DFT results

monoclinic Zn3Mo2O9 (001) covered by orthorhombic YF3 (101) by r²SCAN+rVV10 => work per unit area to separate the interface into two free surfaces 0.873 J/m², shortest film–substrate distance 1.98 Å, interface dipole barrier -0.980 eV
Fd-3m Ge(111) on F-43m BN(110), fit 2 by r²SCAN+rVV10 => work per unit area to separate the interface into two free surfaces 0.761 J/m², shortest film–substrate distance 2.14 Å, interface dipole barrier -0.327 eV